Computed values

Q: What does HISS+SOC give for the Sb$_\text{P}$ defect (site 2 of 2) in Nb$_2$AsP (No. 5) (substituted fraction x = 1/9) (remark: doubtful: the cell isn't fully relaxed)?
A: The calculated gap between the highest occupied and lowest unoccupied levels is 0.000 eV.

Q: What does HSE06 give for the neutral Vac$_\text{O}$ defect (site 3 of 4) in MgMnVP$_2$O$_8$F$_2$ (No. 2) (periodic cell with 30 atoms)?
A: The calculated gap between the highest occupied and lowest unoccupied levels is 0.110 eV, the total spin magnetic moment of the cell is 12 μ_B and the maximum site-projected spin moment is 4.155 μ_B.

Q: What does HSE06+D3(BJ) give for N substituting for O in MoOCl4 (I4) (1 in 4) (remark: doubtful: the cell's symmetry or starting geometry may have kept it from a lower structure)?
A: The calculated gap between the highest occupied and lowest unoccupied levels is 0.000 eV.

Task: estimate the BEEF-vdW result for the Ga$_\text{Sn}$ defect (site 1 of 2) in Sn$_2$PtS$_3$Se$_3$ (No. 156) (doped with 25% gallium).
Answer: calculated gap between the highest occupied and lowest unoccupied levels 0.000 eV

Task: estimate the r²SCAN+D3(BJ) result for Au substituting for Si in stannite Cu2ZnSiTe4 (I-42m) (1 in 4).
Answer: calculated gap between the highest occupied and lowest unoccupied levels 0.000 eV

Task: estimate the PBEsol result for the Ga$_\text{Ge}$ defect in stannite Cu$_2$CoGeS$_4$ (substituted fraction x = 1/4) (remark: not the ground state; doubtful: the moment doesn't fit the electron count, so bands are partly filled on this k-mesh).
Answer: calculated gap between the highest occupied and lowest unoccupied levels 0.000 eV

Task: estimate the CAM-B3LYP result for the F$_\text{O}$ defect in RaBiO$_2$I (No. 15) (substituted fraction x = 1/12).
Answer: calculated gap between the highest occupied and lowest unoccupied levels 4.253 eV, total spin magnetic moment of the cell 1 μ_B and maximum site-projected spin moment 0.149 μ_B

Q: What does PBEsol give for the Ge$_\text{P}$ defect (site 3 of 10) in SrSi$_7$P$_{10}$ (No. 1) (substituted fraction x = 1/20) (remark: doubtful: the moment doesn't fit the electron count, so bands are partly filled on this k-mesh)?
A: The calculated gap between the highest occupied and lowest unoccupied levels is 0.000 eV.

Q: What does PBEsol give for the neutral V$_\text{N}$ defect (next to 6 In) in YSc$_2$In$_3$N$_6$ (No. 123) (periodic cell with 48 atoms)?
A: The calculated gap between the highest occupied and lowest unoccupied levels is 0.000 eV.

Q: What does PBEsol give for a neutral F interstitial in In8PAs6Sb (Pmm2) (32-atom cell)?
A: The calculated gap between the highest occupied and lowest unoccupied levels is 0.000 eV.

Q: What does HLE16 give for the neutral As$_\text{Ga}$ defect (site 1 of 8) in Ga$_4$PAs$_3$ (No. 8) (periodic cell with 32 atoms)?
A: The calculated gap between the highest occupied and lowest unoccupied levels is 0.000 eV.

Task: estimate the r²SCAN0 result for the Nb$_\text{Sn}$ defect in rock-salt SnSe (No. 225) (doped with 6.25% niobium) (remark: doubtful: the moment doesn't fit the electron count, so bands are partly filled on this k-mesh).
Answer: calculated gap between the highest occupied and lowest unoccupied levels 0.000 eV, total spin magnetic moment of the cell 3.25 μ_B and maximum site-projected spin moment 2.114 μ_B

Q: What does HSE06 give for Zn substituting for Al (site 5 of 6) in Al6P5Sb (P3m1) (16.7% Zn)?
A: The calculated gap between the highest occupied and lowest unoccupied levels is 0.000 eV.

Q: What does HSEsol give for the In$_\text{Pb}$ defect (site 1 of 3) in SrPb$_3$Ti$_4$O$_{12}$ (No. 38) (substituted fraction x = 1/6)?
A: The calculated gap between the highest occupied and lowest unoccupied levels is 1.186 eV, the total spin magnetic moment of the cell is 1 μ_B and the maximum site-projected spin moment is 0.253 μ_B.

Task: estimate the WC result for the neutral V$_\text{Sb}$ defect (site 4 of 5) in In$_3$Ga$_4$As$_2$Sb$_5$ (No. 1) (periodic cell with 28 atoms).
Answer: calculated gap between the highest occupied and lowest unoccupied levels 0.000 eV

Q: What does r²SCAN+rVV10 give for AgCuHgSnTe4 (I-4)?
A: The calculated gap between the highest occupied and lowest unoccupied levels is 0.000 eV.

Q: What does rVV10 give for the Cl$_\text{Te}$ defect in CoTeBr (No. 8) (substituted fraction x = 1/12)?
A: The calculated gap between the highest occupied and lowest unoccupied levels is 0.080 eV.

Q: What does PBEsol give for a neutral Cr vacancy in CrGa3 (P42/mnm) (32-atom cell)?
A: The calculated gap between the highest occupied and lowest unoccupied levels is 0.000 eV.

Task: estimate the r²SCAN50 result for the F$_\text{O}$ defect (site 1 of 3) in IrS$_2$O$_8$ (No. 12) (substituted fraction x = 1/24).
Answer: calculated gap between the highest occupied and lowest unoccupied levels 3.703 eV, total spin magnetic moment of the cell 2 μ_B and maximum site-projected spin moment 0.683 μ_B

Q: What does DD-r²SCANH give for the P$_\text{O}$ defect (5-fold site) in Mg$_6$ZrO$_8$ (No. 225) (substituted fraction x = 1/32)?
A: The calculated gap between the highest occupied and lowest unoccupied levels is 3.491 eV, the total spin magnetic moment of the cell is 1 μ_B and the maximum site-projected spin moment is 0.542 μ_B.

Task: estimate the HLE17 result for Ti substituting for Fe in epsilon-FeSi (P213) (12.5% Ti).
Answer: calculated gap between the highest occupied and lowest unoccupied levels 0.000 eV

Q: What does r2SCAN give for the As$_\text{S}$ defect in Al$_2$SSe$_2$ (No. 109) (substituted fraction x = 1/6)?
A: The calculated gap between the highest occupied and lowest unoccupied levels is 1.123 eV.

Q: What does DD-r²SCANH give for the Li$_\text{Mg}$ defect (site 1 of 3) in Mg$_3$MoO$_6$ (No. 146) (substituted fraction x = 1/21)?
A: The calculated gap between the highest occupied and lowest unoccupied levels is 0.000 eV, the total spin magnetic moment of the cell is 1 μ_B and the maximum site-projected spin moment is 0.248 μ_B.

Task: estimate the r2SCAN result for the neutral V$_\text{N}$ defect (next to 3 Y and 1 Zn) in Y$_6$ZnGeN$_8$ (No. 111) (periodic cell with 32 atoms) (remark: doubtful: the moment doesn't fit the electron count, so bands are partly filled on this k-mesh).
Answer: calculated gap between the highest occupied and lowest unoccupied levels 0.000 eV